First-principles data

TaNbP2 (Pc) (Pc order with 75% unlike pairs) was studied in revPBE (remark: doubtful: it includes the strain energy of another functional's geometry), where its total energy minus that of the Pc configuration in which 38% of pairs are unlike equals -0.046 meV atom⁻¹.